Calculated properties

C<sub>22</sub>H<sub>34</sub>N<sub>2</sub>Ni<sub>2</sub>O<sub>20</sub> (P-1) | r2SCAN+rVV10 shifted to the HSE06 gap | photon energy at which the direct absorption coefficient reaches 1 μm⁻¹ 4.58 eV | calculated energy difference ΔE (absorption onset minus band gap) 0.08 eV | photon energy at which the direct absorption coefficient reaches 10 μm⁻¹ 5.60 eV | α at 589 nm (direct transitions only) 0.00 per μm | ideal solar cell efficiency for a 0.5 μm thick absorber with direct absorption only 0.0 %
LiTlNbCl<sub>6</sub> (P-31c) | r2SCAN+rVV10 | volume 27.0 Å³ per atom